[MACE-MPA-0 (machine-learned potential)] TaMnNi6 [P4/mmm]: V/N = 12 Å3/atom
[r²SCAN] K2NaMnCl6 [I4/m], neutral chlorine vacancy (VCl) (2-fold site), 30-atom cell: average outward relaxation of the first-neighbor shell around the defect = 0.270 Å, max. displacement of host atoms = 0.279 Å
[vdW-DF2] Sc7CoCl12 [R-3], zirconium on the scandium site (ZrSc) (next to 5 Cl and 1 Co), 1 in 14 (remark: doubtful: it includes the strain energy of another functional's geometry): substitution energy = 0.9 eV
[MVS] IrAg2Zn8 [Immm], (001) facet, 17.0 Å film: average DOS within approximately ±0.2 eV of the Fermi level = 0.300 states/eV per atom
[PET-MAD-S 1.6 (machine-learned potential)] TiTa2Mo6 [P-31m]: V/N = 16 Å3/atom
[HSE06+D3(BJ)] ordered Hf0.6Ti0.4Se1.8Te0.2 [P3m1], neutral tellurium on the titanium site (TeTi) (next to 6 Se), 45-atom cell: average DOS within approximately ±0.4 eV of the Fermi level = 0.147 states/eV per atom
[r²SCAN] ScO2 [C2/m], (010) surface, 6.7 Å film: IP = 5.0 eV
[PBEsol] In2TeMoO8 [Cmmm]: bulk modulus B = 156 GPa
[r²SCAN] NaAgPbSe2 [P2/c]: electron effective mass m* = 0.31 m0
[PBEsol] Ti5Cu3 [Im-3m]: bulk modulus B = 136 GPa
[HISS] YZr4N4 [I4/m]: average DOS within approximately ±0.2 eV of the Fermi level = 0.273 states/eV per atom
[Stillinger-Weber (force field)] Hg3S2Se [Cc]: V/N = 26 Å3/atom
[LDA] NbPd, (101)-oriented film, about 9 Å thick ({111} on the underlying cubic axes): WF = 5.1 eV
[MACE-MPA-0 (machine-learned potential)] ordered HgSi0.5Ge0.5O3 [R-3]: vt (polycrystal) = 2.872 km s⁻¹, ΘD (elastic) = 433.7 K
[HSE06] LiLa2FeO6 [R-3], titanium on the lanthanum site (TiLa), 1 in 8 (remark: not the ground state): calculated widest gap in the density of states around EF = 2.164 eV, calculated electronic gap between occupied and empty levels = 2.164 eV, total spin magnetic moment of the cell = 11 Bohr magnetons, largest on-site spin moment = 2.703 Bohr magnetons
[PBEsol] SrCa3Zn2 [P4mm], Al substituting for Zn (next to 4 Ca and 4 Sr), 1 in 8: substitution energy = 0.1 eV
[DD-RSH-CAM] AgCrO3F [C2/m], phosphorus on the oxygen site (PO) (1-fold site), 1 in 12: total spin magnetic moment of the cell = 1 Bohr magnetons
[N12] Ba2SrPbSe4 [P2/m], neutral Se vacancy (next to 3 Ba, 1 Pb and 2 Sr), 32-atom cell, from the pure elements (remark: doubtful: it includes the strain energy of another functional's geometry): formation enthalpy = 3.8 eV
[HSE06] SrAg2Te2 [C2/c], (001) facet, 10.1 Å film: IP = 5.2 eV
[r²SCAN] YbPt3 [Pm-3m], (111) surface, 9.3 Å film: calculated Eg = 0.0 eV
[HISS] NbWMo4 [Cmm2]: average DOS within approximately ±0.2 eV of the Fermi level = 0.366 states/eV per atom
[r2SCAN+SOC] In4GaAlSb6 [Pmm2], phosphorus on the antimony site (PSb) (site 1 of 6), 1 in 12 (remark: doubtful): substitution energy = 0.1 eV
[PBEsol] GaAl2N3 [P4/nmm], O substituting for N (next to 5 Al and 1 Ga), 1 in 24: calculated electronic gap between occupied and empty levels = 0.000 eV
[r²SCAN] Cs2ThH2S4 [P-1], selenium on the sulfur site (SeS) (next to 2 Th), 1 in 16: lattice parameter a = 4.168 Å, lattice parameter b = 7.692 Å, unit cell dimension c = 9.233 Å, ⟨d⟩ from the doped site to its 2 NNs = 2.898 Å, atomic volume change ΔΩ/Ω0 = 0.910 %
[r²SCAN] V3B2 [P4/mbm], arsenic on the vanadium site (As_{V}) (12-fold site), 1 in 18: average DOS within approximately ±0.4 eV of the Fermi level = 0.362 states/eV per atom
[LDA] Sc2ZrO [Cmmm], (100) facet, 9.5 Å film (remark: doubtful: it includes the strain energy of another functional's geometry): E_surf = 1.5 J m-2
[vdW-DF-C09] YScIr [P-62m], (10-10) facet, 6.1 Å film (remark: doubtful: it includes the strain energy of another functional's geometry): E_surf = 1.7 J m-2
[PBEsol] Y2Sc4Ge3O2 [I4/mmm], neutral Y vacancy, 33-atom cell: average DOS within approximately ±0.4 eV of the Fermi level = 0.415 states/eV per atom
[HSEsol] Ta2AuAl [P4mm], (110) facet, 8.0 Å film: calculated Eg = 0.0 eV
[r²SCAN] Ba2PdAu3Ga4 [P-4m2], neutral gallium vacancy (VGa) (site 1 of 3), 30-atom cell: average DOS within approximately ±0.4 eV of the Fermi level = 0.530 states/eV per atom
[TASK] ordered In0.25Al0.75Sb [I-42m], arsenic on the antimony site (AsSb), 12.5% As: calculated widest gap in the density of states around EF = 1.665 eV, calculated electronic gap between occupied and empty levels = 1.665 eV
[PBEsol] MnAlSi [P4/nmm], (001) facet, 5.7 Å film (remark: doubtful): net spin moment = 0.6 Bohr magnetons per atom